compound & case & functional & remark & result \\
\hline
dried amorphous SiO$_{2}$ surface exposing strained Si sites (free OH density 1.4 nm⁻²) & reaction O-H* + Ge2H6 → O-GeH2(GeH3)* + H2, slab cell with a surface area of 1.45 nm² & r²SCAN+rVV10 & one patch of a glass that a learned potential made; the slab has a lower form & length of the new Ge-O bond in the product 1.79 Å \\
Ge(111) with a single chlorine atom chemisorbed on each first-layer germanium atom & etch step (*Ge)3GeCl + H2O(g) → (*Ge)3Ge(OH) + HCl(g) (H2O replacing Cl), 1.25 nm² slab model & r²SCAN+rVV10 & - & length of the newly formed Ge–O bond in the product 1.78 Å \\